First-principles data

formula, space group, functional, modulus of rigidity [GPa], Young's modulus (Y) [GPa]
Zr3Pt2CuIn2Sb, Cm, r2SCAN, 64, 165